Simulation summary

Formula; Symmetry; Case; Theory; Remark; Result; expt.
tetragonal Sr2InNbO6; P4/mmm, no. 123; -; DFT-PBEsol; -; "density 5.833 g/cm³; mean distance to the nearest neighbour 2.142 Å; lattice constant a 4.070 Å; lattice constant c 8.231 Å; mean distance from the In site to its 6 nearest neighbours 2.089 Å"; -
trigonal ordered VS0.75Se0.5Te0.75; P3m1, no. 156; lattice parameters set to Mo4S3Se2Te3 values; PBE+D3(BJ); -; "mean distance to the nearest neighbour 2.502 Å; mean distance from the V site to its 6 nearest neighbours 2.518 Å"; -
trigonal Cs4PtPdC4; P-3m1, no. 164; -; PET-OMat-S (machine-learned potential); -; "shear modulus (Hill average) 13.47 GPa; Young's modulus (Hill average) 35.29 GPa; elastic constant C11 33.02 GPa; elastic constant C12 17.96 GPa; elastic constant C13 5.68 GPa; elastic constant C33 219.6 GPa"; -
LiInCl2; P4/mmm; -; DFT-PBEsol; -; hole mass (harmonic mean over directions) 0.781 m_e; -
Cd4SSeTe2; P4/mmm; -; SevenNet-l3i5 (machine-learned potential); -; lowest optical phonon at the zone centre (negative if imaginary) -77.10 cm⁻¹; -
GeSiO4; P21; -0.75% biaxial strain in the (001) plane; PET-MAD-S 1.6 (machine-learned potential); -; "energy relative to the unstrained cell 0.249 meV/atom; mean in-plane stress, positive in tension -0.386 GPa"; -
monoclinic Ga5BN3P3; Cm, no. 8; -; DFT-PBE; -; density of states within about 0.4 eV of the Fermi level 0.048 states/eV per atom; -
NaHF2; R-3m; -; PBE+D3(BJ); doubtful; lowest optical phonon at the zone centre (negative if imaginary) 158.1 cm⁻¹; -
BaAl2HfO6; R32; at 3 GPa; DFT-PBE; -; calculated smallest direct gap 3.218 eV; -
monoclinic ordered Mg0.5Zn0.5O; Cm, no. 8; uniaxially strained by -1% along [100]; DFT-PBE; -; volume 12.2 Å³ per atom; -
GeSiN2O; P21; -0.75% biaxial strain in the (100) plane; DFT-PBE; -; "lattice constant a 5.425 Å; lattice constant b 4.988 Å; lattice constant c 5.386 Å; density 3.686 g/cm³; mean distance to the nearest neighbour 1.705 Å; shortest distance from Ge to its first shell of neighbours 1.776 Å"; -
MgCdGa2Al2O8; Imm2; +2% uniaxial strain along [100]; MS2; -; calculated smallest direct gap 2.965 eV; -
SnSiO4; Cmmm; -; DFT (LDA); -; volume 9.7 Å³ per atom; -
monoclinic TaPtSe2Te2; P2/m, no. 10; -; r2SCAN+rVV10; doubtful: it includes the strain energy of another functional's geometry; energy of formation -0.42 eV per atom; -
rhombohedral cadmium germanium phosphide; R3m, no. 160; lattice parameters set to PbGeP2 values; r2SCAN+rVV10; -; calculated band gap 0.00 eV; unstrained CdGeP2 (chalcopyrite, I-42d): band gap 1.8 eV (298 K)
rhombohedral ordered GeS0.75Te0.25; R-3m, no. 166; -; DFT-PBEsol; -; lowest optical phonon at the zone centre (negative if imaginary) -106.4 cm⁻¹; -
monoclinic ordered HfSe1.75Te0.25; Cm, no. 8; -; LAK; -; hole mass (harmonic mean over directions) 0.262 m_e; -
orthorhombic KLaSi4; Pmmm, no. 47; -; DFT-PBEsol; -; "density 3.295 g/cm³; mean distance to the nearest neighbour 2.660 Å; lattice constant a 3.916 Å; lattice constant b 4.411 Å; lattice constant c 8.471 Å; mean distance from the K site to its 16 nearest neighbours 3.711 Å"; -
monoclinic Ta4WTi2C7; Cm, no. 8; -1.6% equibiaxial strain in (001); DFT-PBE; doubtful: the average over energy may be far from the value at the Fermi level itself, and can even change the other way; density of states within about 0.4 eV of the Fermi level 0.322 states/eV per atom; -
HfTi3C3N; R3m; -; PET-OMat-S (machine-learned potential); -; "shear modulus (Hill average) 168.7 GPa; Young's modulus (Hill average) 412.5 GPa; elastic constant C11 468.6 GPa; elastic constant C12 138.0 GPa; elastic constant C13 138.6 GPa; elastic constant C33 462.8 GPa"; -
InAlN2; P3m1; +1% uniaxial strain along [0001]; DFT-PBEsol; -; volume 13.0 Å³ per atom; -
monoclinic VPt2S6; C2/m, no. 12; lattice parameters set to VPt2Se6 values; PBE+D3(BJ); -; "mean distance to the nearest neighbour 2.428 Å; mean distance from the S site to its 3 nearest neighbours 2.432 Å"; -
tetragonal ordered Pb2AlTa0.5Nb0.5O6; I4/mmm, no. 139; lattice parameters set to Ba4Al2TaNbO12 values; r2SCAN+rVV10; -; bulk modulus 156 GPa; -
trigonal Mg3SbBi; P3m1, no. 156; +1.6% equibiaxial strain in (0001); DFT-r2SCAN; -; "energy relative to the unstrained cell 4.302 meV/atom; mean in-plane stress, positive in tension 1.544 GPa"; -